Computed values

Pt1 Se6 Sn1 Ti1 in P312 | rev-vdW-DF2 | highest zone-center phonon frequency of the computed cell 224.2 1/cm
RbLiCl2 in P4/nmm, neutral Cl interstitial, 32-atom cell, from the pure elements | DFT (r2SCAN) | ΔE_f 1.10 eV
SrCa3Se4 in Imma | DFT-PBEsol | computed band gap E_g 1.91 eV
Co1 Rh1 Si2 Sr1 in I-4m2, Ni incorporated on the Si sublattice, 1 in 10 | rVV10 (remark: doubtful: it includes the strain energy of another functional's geometry) | energy of substitution 1.66 eV
ytterbium oxybromide (YbOBr) in P4/nmm, two-dimensional (2D) nanosheet, 2 layers | HSE06+D3(BJ) (remark: 4f levels left out) | computed E_g^dir 5.744 eV
Mg1 Pt6 Ti1 in P4/mmm, neutral Pt-on-Mg antisite defect, 32-atom cell | DFT (r2SCAN) | DOS within ~0.4 eV of E_F 0.704 states/eV per atom
C2 Fe5 V1 in P2_1 | SevenNet-0 (machine-learned potential) | polycrystalline shear modulus in the Voigt-Reuss-Hill approximation 34.92 GPa | VRH Young's modulus 98.46 GPa | highest zone-center phonon frequency of the computed cell 561.9 1/cm | enthalpy of mixing ΔH_mix from the Pnma end members V3C and Fe3C -36.07 meV per atom | Poisson's ratio from the Hill-averaged bulk and shear moduli 0.410 | longitudinal sound velocity v_l (polycrystalline) 5.492 km s⁻¹
scandium thiophosphate (ScPS4), Ti incorporated on the Sc sublattice in a sheet, 1 in 6 | DFT (r2SCAN) | energy of substitution 1.77 eV
Cu1 Ni1 P1 in F-43m, Au incorporated on the Ni sublattice, 1 in 8 | DFT-PBEsol | DOS within ~0.4 eV of E_F 0.576 states/eV per atom
Cu3 Pd3 Ti1 Y1 in Pm | DFT (LDA) (remark: doubtful: it includes the strain energy of another functional's geometry) | formation energy per atom -0.42 eV atom⁻¹
Co2 Mg3 Y2 in Cmmm, (100) surface plane, 9.3 Å film | DFT-PBEsol | mean nearest-neighbour distance 2.642 Å | distance between the top and bottom atomic planes of the slab 7.615 Å | minimum nearest-neighbour distance 2.203 Å
Ni1 O2 Rb3 in P4_12_12, neutral vacancy on the Rb sublattice (12-fold site), 24-atom cell | DFT-PBEsol | DOS within ~0.4 eV of E_F 0.484 states/eV per atom | spin polarization near E_F -99.56 % | total magnetic moment per cell 5 Bohr magnetons | largest single-site spin moment (m_max) 0.931 Bohr magnetons
Hf3Rh2In3 in P31m, Ga substituting for In, 1 in 18 | PET-MAD-S 1.6 (machine-learned potential) | energy of substitution -0.09 eV
MoPt3 in P63/mmc | DFT-PBEsol | elastic constant C33 492.3 GPa | elastic constant C44 89.60 GPa | Poisson's ratio from the Hill-averaged bulk and shear moduli 0.331 | longitudinal sound velocity v_l (polycrystalline) 4.873 km s⁻¹ | polycrystalline transverse sound velocity 2.450 km s⁻¹ | Debye temperature from elastic constants 331.6 K
Ge1 Si5 Sn6 in Pm, neutral vacancy on the Sn sublattice (site 2 of 6), 24-atom cell, from the pure elements | optB88-vdW (remark: doubtful: it includes the strain energy of another functional's geometry) | ΔE_f 0.73 eV
Mg2 Pd1 in I4/mcm, (100) surface plane, 9.5 Å film | HISS | DOS within ~0.2 eV of E_F 0.355 states/eV per atom